At the GLLB-SC level, tetragonal Si2CGe [I-42d, tetragonal] shows an effective mass of electrons of 0.25 mₑ.
According to DFT-PBEsol, monoclinic CdMg2O3 [C2/m, monoclinic] ((100)-plane biaxial strain: +1.5%) has an effective mass of electrons of 0.25 mₑ.